r2SCAN with HSE06's shift predicts that amorphous As42Te25Se20Ge13 (remark: a learned potential made the glass) has an optical constant n at 1550 nm of 3.603.

r2SCAN with HSE06's shift gives amorphous Ge43Se40Te17 (remark: a learned potential made the glass; this method failed a lab check: Tauc gap, between like materials) a calculated optical gap E_opt from Tauc extrapolation of 0.909 eV.

r2SCAN with HSE06's shift predicts that amorphous Ge33S40Se27 (remark: a learned potential made the glass) has an optical constant n at 1550 nm of 2.199.

r2SCAN+rVV10 predicts that amorphous La2O3-doped Ta2O5 (12 mol% La2O3) (remark: a learned potential made the glass) has a ρ of 7.326 g cm⁻³, a tensile modulus of 84.3 GPa, an average cation CN of 5.87, a mean bond length ⟨d⟩ of 2.052 Å and a formation energy E_f of -3.12 eV atom⁻¹.

r2SCAN+rVV10 gives amorphous In0.65Ga0.18Zn0.17O1.415 (remark: a learned potential made the glass) a ρ of 6.516 g cm⁻³, a tensile modulus of 111 GPa, an average cation CN of 5.27, a mean bond length ⟨d⟩ of 2.095 Å and a formation energy E_f of -1.79 eV atom⁻¹.

r2SCAN with HSE06's shift predicts that amorphous Al2O3-P2O5-B2O3 (27 mol% P2O5 and 21 mol% B2O3, balance Al2O3) (remark: a learned potential made the glass) has a calculated optical gap E_opt from Tauc extrapolation of 6.94 eV and an optical constant n at 633 nm of 1.533.

r2SCAN with HSE06's shift predicts that amorphous SiO2-TiO2-Al2O3-TeO2 (25.6 mol% SiO2, 13.3 mol% TiO2 and 2.6 mol% Al2O3, balance TeO2) (remark: a learned potential made the glass) has a calculated optical gap E_opt from Tauc extrapolation of 3.91 eV and an optical constant n at 633 nm of 1.973.

r2SCAN with HSE06's shift gives amorphous Al2O3-doped SiO2 (22 mol% Al2O3) (remark: a learned potential made the glass) a calculated optical gap E_opt from Tauc extrapolation of 6.50 eV and an optical constant n at 633 nm of 1.515.

r2SCAN+D3 predicts that amorphous Te85Ge15 (remark: a learned potential made the glass) has an energy of formation of 0.0873 eV atom⁻¹.

r2SCAN+rVV10 predicts that amorphous Zr61La24Si15 oxide (remark: a learned potential made the glass) has a ρ of 5.164 g cm⁻³, a tensile modulus of 104 GPa, an average cation CN of 6.17, a mean bond length ⟨d⟩ of 2.184 Å and a formation energy E_f of -3.59 eV atom⁻¹.

r2SCAN+rVV10 gives amorphous Zn45In21Sn18W16 oxide (remark: a learned potential made the glass) a ρ of 6.574 g cm⁻³, a tensile modulus of 95.0 GPa, an average cation CN of 5.14, a mean bond length ⟨d⟩ of 2.031 Å and a formation energy E_f of -1.83 eV atom⁻¹.

r²SCAN predicts that amorphous Co56Ni23B21 (remark: a learned potential made the glass) has a ρ of 8.357 g cm⁻³, a mean number of nearest neighbours of 12.1, a mean bond length ⟨d⟩ of 2.386 Å and a formation energy E_f of 0.0173 eV atom⁻¹.

r²SCAN gives amorphous Ga30Se30Ge25As15 (remark: a learned potential made the glass) an εs of 17.3.

r2SCAN+rVV10 predicts that amorphous SiO2-B2O3-ZrO2 (19 mol% ZrO2 and 11.7 mol% B2O3, balance SiO2) (remark: a learned potential made the glass) has a ρ of 2.636 g cm⁻³, a tensile modulus of 59.9 GPa, an average cation CN of 4.09, a mean bond length ⟨d⟩ of 1.687 Å and a formation energy E_f of -2.99 eV atom⁻¹.

r²SCAN gives amorphous Si0.83La0.17OxNy (N/(N+O) = 0.83) (remark: a learned potential made the glass) an εs of 11.4.

r²SCAN predicts that amorphous Se59Sb22Ge12Si7 (remark: a learned potential made the glass) has an εs of 14.6.